DFT results

Formula & Symmetry & Theory & Remark & Result \\
\hline
Na2Y2NpSe6 & C2/m & r2SCAN+rVV10 & - & average Na Bader charge 0.86 e; average Y Bader charge 1.96 e; average Np Bader charge 1.91 e; average Se Bader charge -1.26 e \\
Ca$_8$Mg$_2$Cu & C2/m & r2SCAN & - & copper 3d occupation number per atom 9.9; normalized first moment of the occupied Cu 3d projected density of states about E$_F$ -2.83 eV \\
CaC$_2$-III & C2/m & r2SCAN & - & average Ca Bader charge 1.57 e; average C Bader charge -0.79 e \\
Cu3O2(BO3) & P21/c & HSE06 & - & largest absolute integrated magnetization in any Cu atomic sphere 0.78 μB; largest absolute integrated magnetization in any O atomic sphere 0.20 μB \\
Ba$_2$SrPuO$_6$ & P2$_1$/c & r2SCAN & - & calculated energy gap 0.91 eV \\
Y$_3$Au$_2$Al$_4$ & C2/m & r2SCAN & - & average Y Bader charge 1.65 e; average Au Bader charge -2.66 e; average Al Bader charge 0.09 e \\
PdAu$_2$Sn$_6$ & C2/m & r2SCAN & - & tin 5p occupation number per atom 2.5; normalized first moment of the occupied Sn 5p projected density of states about E$_F$ -3.38 eV \\
CePa3O8 & R-3m & r2SCAN & - & minimum protactinium–oxygen bond distance d$_{min}$ 2.20 Å; minimum cerium–oxygen bond distance d$_{min}$ 2.44 Å \\
PdAu & Pm-3m & r2SCAN & metallic, and in good metals electrons carry most of the heat & B/G ratio 4.97; longitudinal wave speed c$_L$ 3.68 km s⁻¹; v$_t$ 1.47 km s⁻¹; average speed of sound 1.66 km s⁻¹; Debye characteristic temperature 195 K; κ$_L$,min 0.57 W m⁻¹ K⁻¹ \\
K$_2$SeCl$_2$F$_4$ & I4/mmm & r2SCAN with spin–orbit coupling & - & magnitude of the valence-band spin splitting 0.00 meV; valence-band spin-splitting coefficient α 0.00 eV Å; spin-splitting energy ΔE (CB) 0.00 meV; conduction-band spin-splitting coefficient α 0.00 eV Å \\
Zr3Co & Cmcm & r2SCAN & - & magnetic moment 0.00 μB per atom \\
SrNiAsH & P4/nmm & r2SCAN & - & reflectivity for light of wavelength 450 nm 25 %; reflectivity for light of wavelength 550 nm 29 %; reflectivity for light of wavelength 633 nm 30 %; reflectivity for light of wavelength 650 nm 30 % \\
Ba$_3$Ni$_6$V$_2$O$_8$(AsO$_4$)$_4$ & P1 & r2SCAN+U & - & C24 14.1 GPa; C25 -0.6 GPa; C26 -0.2 GPa; C34 15.6 GPa; C35 1.0 GPa; C36 -1.6 GPa \\
LiGaV$_4$O$_8$ & I-4 & r2SCAN+U & - & magnetic moment 0.00 μB per atom \\
V5W11 & P4/mmm & r2SCAN & - & mean imaginary dielectric constant ε₂ due to interband transitions at wavelengths of 800 to 2500 nm 33 \\
LiEu$_2$Al(CN$_2$)$_4$ & C2/c & r2SCAN & - & europium 5d occupation number per atom 0.9; occupied Eu 5d band centre relative to the VBM -6.57 eV; europium 4f occupation number per atom 6.9; occupied Eu 4f band centre relative to the VBM -0.13 eV; aluminum 3p occupation number per atom 0.9; occupied Al 3p band centre relative to the VBM -8.72 eV \\